At the r²SCAN level, ordered Mg0.5Cd0.5S (space group R3m, No. 160) shows a volume of 24 Å³ per atom.
At the PBE+D3 level, the (010) surface of Bi2Sb2Se3Te3 (space group Cm) (8.4 Å film) shows a calculated smallest direct gap of 1.146 eV.